DFT results

- tetragonal ScAuIn5 (P4/mmm, no. 123), -1% uniaxial strain along [001]: HSE06 hybrid DFT DOS within ~0.2 eV of EF 0.338 states/eV per atom
- hexagonal BaAuP (P-6m2, no. 187), +1.5% uniaxial strain along [0001]: TPSS DOS within ~0.2 eV of EF 0.178 states/eV per atom
- tetragonal Gd2BiO2 (I4/mmm, no. 139), +1.5% shear strain between [100] and [001]: BEEF-vdW DOS within ~0.2 eV of EF 0.145 states/eV per atom, spin polarisation of the electronic states near the Fermi level -13.75 %, largest atomic spin magnetic moment 6.743 μB
- V5Ir4Pd (P4/mmm), on the lattice of Nb5Ir4Pd: DFT (PBEsol) DOS within ~0.2 eV of EF 1.286 states/eV per atom